First-principles data

When the (101) facet of tetragonal Ta4CoBe [No. 124] (no spin) is calculated with DFT-r2SCAN, the electron work function is 4.24 eV.